monoclinic hafnium oxide, Sn_{Hf}-v_{O} complex, O site with Hf coordination number 3 and average bond distance 2.08 Å, supercell moment 0 μB for charge +2, 1 μB for charge +1, metastable atomic arrangement for charge +2; HSE06 (remark: one charge is never the lowest (negative U); the host also self-traps holes; such values missed their lab check); 0 K emission peak width (FWHM) for capture of a VBM hole by the +1 charge state 0.54 eV